Calculated properties

[MS-B86bl] triclinic Ca₂NiTe₄O₁₀Cl₂ in P1̄, neutral interstitial Cl, pure-element reservoirs, 38-atom supercell (remark: doubtful: it includes the strain energy of another functional's geometry): ΔEf = 2.02 eV
[r2SCAN meta-GGA] tetragonal ZrTi₂TaGe₂ in P4mm, neutral vacancy on the Ta sublattice, pure-element reservoirs, 24-atom supercell: ΔEf = 2.77 eV
[r2SCAN+rVV10] SnSi8C in P1, neutral Si vacancy (site 7 of 8), 30-atom cell, from the pure elements: ΔEf = 3.39 eV
[MACE-MPA-0 (machine-learned potential)] tetragonal GeSiO₄ in I4₁md, neutral vacancy on the O sublattice (next to 2 Ge and 1 Si), pure-element reservoirs, 48-atom supercell: ΔEf = 5.01 eV
[MACE-MPA-0 (machine-learned potential)] HfZrNbS₆, neutral Nb-on-Zr antisite in a sheet, pure-element reservoirs, 36-atom supercell: ΔEf = 1.70 eV
[PET-MAD-S 1.6 (machine-learned potential)] rhombohedral Zr₂Rh₃Si in R3̄m, neutral N interstitial, pure-element reservoirs, 24-atom supercell: ΔEf = -0.08 eV
[SCAN+rVV10] rhombohedral Tl₂Cr₂PbO₈ in R3̄m, neutral vacancy on the O sublattice (site 1 of 2), pure-element reservoirs, 26-atom supercell (remark: doubtful: it includes the strain energy of another functional's geometry): ΔEf = 3.77 eV
[GAM] tetragonal Rb₂TeBr₄I₂ in I4/m, neutral vacancy on the Te sublattice, pure-element reservoirs, 36-atom supercell (remark: doubtful: it includes the strain energy of another functional's geometry): ΔEf = 2.16 eV
[DFT (PBEsol)] monoclinic Be₂Hg₅Te₇ in Cm, neutral vacancy on the Te sublattice (site 1 of 7), pure-element reservoirs, 42-atom supercell: ΔEf = 1.36 eV
[SG4] NbMo5 in C2/m, neutral Mo-on-Nb antisite, 36-atom cell, Nb-rich (remark: doubtful: it includes the strain energy of another functional's geometry): ΔEf = 0.36 eV
[rev-vdW-DF2] Ga7AlN6P2 in Cm, neutral N vacancy (site 2 of 6), 32-atom cell, from the pure elements (remark: doubtful: it includes the strain energy of another functional's geometry): ΔEf = 4.00 eV
[optB88-vdW] Pd3NiSn6 in P21/c, neutral Sn vacancy (next to 1 Ni, 4 Pd and 4 Sn), 40-atom cell, from the pure elements (remark: doubtful: it includes the strain energy of another functional's geometry): ΔEf = 0.67 eV
[rMS-RPBEl] La2PtAl3 in R-3m, neutral Pt vacancy, 24-atom cell, from the pure elements (remark: doubtful: it includes the strain energy of another functional's geometry): ΔEf = 3.07 eV
[DFT-LDA] orthorhombic Pb₄Se₃Te in Cmmm, neutral interstitial Pb, pure-element reservoirs, 32-atom supercell (remark: doubtful: it includes the strain energy of another functional's geometry): ΔEf = 1.44 eV
[BEEF-vdW] cubic TiRuCoGe in F4̄3m, neutral vacancy on the Co sublattice, pure-element reservoirs, 32-atom supercell (remark: doubtful: it includes the strain energy of another functional's geometry): ΔEf = 0.26 eV
[MS0] tetragonal SrAuZnSi₂ in I4̄m2, neutral vacancy on the Au sublattice, pure-element reservoirs, 25-atom supercell (remark: doubtful: it includes the strain energy of another functional's geometry): ΔEf = 1.60 eV